compound  symmetry  case  method  remark  result
As at the Σ11 symmetric tilt grain boundary of bcc Mo with boundary plane (332) and tilt axis [1-10]  -  one impurity atom per 0.93 nm²  PBEsol  the same calculation in r2SCAN missed its lab check  E_seg at the most favorable segregation site, relative to a substitutional site in bulk Mo (negative if bound) -0.76 eV
bixbyite In2O3  -  Ca atom occupying an In lattice site (Ca_In), at the 24d position, 6 × O at ⟨d⟩ = 2.19 Å, all Δμ = 0 relative to the elements  HSE06  not checked against measurements  E_form (EF at midgap) -0.98 eV; most stable charge state with the Fermi level at midgap -1 e; formation energy E_f of the defect with charge +1 for a Fermi level at the top of the valence band -1.66 eV; formation energy E_f of the defect with charge -1 for a Fermi level at the top of the valence band 0.32 eV
the reaction Mo(N(CH3)2)2* + H* → Mo(N(CH3)2)* + HN(CH3)2* on Mo/Si-terminated tetragonal MoSi2(110)  -  -  harmonic transition-state theory on optB88-vdW//rev-vdW-DF2  the same calculation in rev-vdW-DF2 missed its lab check on barriers; the saddle is only one stage's, and another may be higher; DFT didn't follow the whole path  log10 of the site-normalized forward rate constant in s⁻¹ at unit coverages, 200 °C -2.2; log10 of the site-normalized forward rate constant in s⁻¹ at unit coverages, 300 °C 0.5; log10 of the site-normalized forward rate constant in s⁻¹ at unit coverages, 400 °C 2.4; log10 of the site-normalized backward rate constant in s⁻¹ at unit coverages, 300 °C 6.9
polar orthorhombic (Pca21) ZrO2 with Sc on 12.5% of the cation sites and compensating vacancies on 3.12% of the O sites  -  (111) film at 0% biaxial strain, one quasi-random Zr28Sc4O62 cell, uniform polarization reversal through the tetragonal structure  HSE06 on r2SCAN+rVV10 geometries  not checked against measurements; the polar phase is strongly distorted  polarization switching barrier 12.1 meV per formula unit
In-Ga-O in the amorphous phase (In:Ga at. ratio 1:5)  -  O atom (bonded to 3 Ga; 3.70 Å from the defect) at interstitial H (charge -1; as H on metal; nearest metals Ga at 1.5 Å, In at 2.5 Å, Ga at 2.8 Å, Ga at 2.9 Å and Ga at 3.2 Å)  r2SCAN  such values missed their lab check; a learned potential made the glass; usually not the lowest form at this charge  C_Q (e²qQ/h) of ¹⁷O 5.45 MHz; electric field gradient asymmetry parameter 0.70
o-HfO2  #29  Ta–Sc complex (Ta_Hf–Sc_Hf), charge -1, spin 1/2, about C1 symmetry, nucleus: Ta with 7 O at 1.98 to 2.33 Å, part of the defect and with the most spin  r2SCAN on HSE06 geometries  the electron may be partly the host's own  atomic spin population (Voronoi partitioning) 0.681 electrons
V_As+F near the interface of Al2O3 and As-terminated GaAs(001)  -  in the GaAs, 0.7 Å away from interface 1 with Al2O3, top (001) face, arsenic termination  r2SCAN  one site in one model; the defect moves or rebonds away from this site; includes a wider rearrangement of the stack; its depth differs with its charge; not checked against measurements  Eb (>0 bound) vs. interstitial F at 8.9 Å in GaAs, EF = E_VBM(GaAs) 3.98 eV
molybdite (MoO3)  -  Cu interstitial (Cu_i)  HSE06  a lower state may be missing; a less sure level; less sure for a partly filled d or f shell; the host's gap is unsure; this method missed its lab check  transition level ε(2+/1+) measured from the VBM 2.28 eV; transition level ε(2+/1+) measured down from the CBM 1.24 eV; transition level ε(1+/0) measured from the VBM 3.20 eV; transition level ε(1+/0) measured down from the CBM 0.32 eV